Calculated properties

* Hf2PbO5 (Cmmm), (130) face: DFT (r2SCAN) (remark: perhaps lowered by a distortion) specific surface energy 0.85 J m⁻²
* Sc2InS (P63/mmc), (10-12) surface: r2SCAN+rVV10 WF 3.18 eV
* Ti3NiBi2Pb2O12 (P1): r2SCAN+U bulk modulus B 65 GPa
* fcc Sr: vdW-DF3-opt2 magnetic moment 0.00 Bohr magnetons per atom
* V6IrGa (Pm-3): DFT (r2SCAN) formation energy -0.41 eV per atom
* GaPt2Si2 (P63/mmc), (10-11) face: DFT (r2SCAN) specific surface energy 1.32 J m⁻²
* Zn7Ag2 (Cmcm): DFT (r2SCAN) V/N 14.7 Å^3/atom
* Hf4CaSe8 (R-3m): r2SCAN+rVV10 bulk modulus B 44 GPa